Computed values

According to LDA, tetragonal Mn2Cu3Ni3 in P4mm (cell parameters taken from Mn2Pt3Ni3) has a largest on-site spin moment of 3.524 μB.